Mg3InBi [#2]; r2SCAN+rVV10; ΔE_f -0.10 eV per atom
C9H12ClN3O4 [P-1]; r2SCAN+rVV10; ΔE_f -0.34 eV per atom
RuSe2 [Pnnm]; r2SCAN; ΔE_f -0.51 eV per atom [measured: RuSe2 (Pa-3): formation enthalpy = -38.6 kcal/mol, or -0.558 eV/atom (298 K)]
Ca2ScF7 [#14]; r2SCAN; ΔE_f -4.24 eV per atom
TlAlSiO4 [#62]; r2SCAN; ΔE_f -2.71 eV per atom
Na2CeCu2Se4 [#12]; r2SCAN; ΔE_f -1.19 eV per atom
Ca5Bi3H [#193]; r2SCAN+rVV10; ΔE_f -1.02 eV per atom
Cr2Fe [#69]; r2SCAN; ΔE_f 0.23 eV per atom
SrMgAgZn2 [#44]; r2SCAN; ΔE_f -0.20 eV per atom
Ba2NpI8 [#12]; r2SCAN+U; ΔE_f -1.58 eV per atom
Ru5Ir7 [#8]; r2SCAN; ΔE_f -0.03 eV per atom
CuSnTe2 [#10]; r2SCAN+rVV10; ΔE_f -0.12 eV per atom
SrRhBi [Pnma]; r2SCAN+rVV10; ΔE_f -0.61 eV per atom
Mg2CuN [#63]; r2SCAN; ΔE_f -0.41 eV per atom
Zr4MoAu3 [P4/mmm]; r2SCAN; ΔE_f -0.43 eV per atom
HfTa3Co2 [Fmm2]; r2SCAN; ΔE_f -0.16 eV per atom
MnPd2Zn [#47]; r2SCAN; ΔE_f -0.56 eV per atom
Mg8Au2Sn [#8]; r2SCAN; ΔE_f -0.31 eV per atom
MoRh4Pt4 [#139]; r2SCAN; ΔE_f -0.20 eV per atom
Ag2ZrIn [#99]; r2SCAN; ΔE_f -0.12 eV per atom
Ag2ClF [#64]; r2SCAN; ΔE_f -0.86 eV per atom
C11H21O2P [P-1]; r2SCAN+rVV10; ΔE_f -0.25 eV per atom
YMgAl [P63/mmc]; r2SCAN; ΔE_f -0.32 eV per atom
MgZrPtAg [#216]; r2SCAN; ΔE_f -0.61 eV per atom
Ag4Zn5Ga2 [#10]; r2SCAN; ΔE_f 0.02 eV per atom
Mg2CuIn3 [#63]; r2SCAN; ΔE_f -0.05 eV per atom
K4Na3AgCl8 [#166]; r2SCAN+rVV10; ΔE_f -2.01 eV per atom
Gd6MgSi2S14 [P3]; r2SCAN; ΔE_f -1.92 eV per atom
Ag4F3 [Amm2]; r2SCAN; ΔE_f -0.96 eV per atom
Ti10GaSb6 [P-31m]; r2SCAN; ΔE_f -0.59 eV per atom
Rb2NaAuF6 [I4/m]; r2SCAN; ΔE_f -2.32 eV per atom
ScW2 [#227]; r2SCAN; ΔE_f 0.09 eV per atom